DFT results

Q: What does r²SCAN+U give for KVOF₃ (space group #12)?
A: The per-atom electron population of the occupied F(2p) states is 5.6 and the normalized first moment of the occupied F 2p projected density of states about the VBM is -4.50 eV.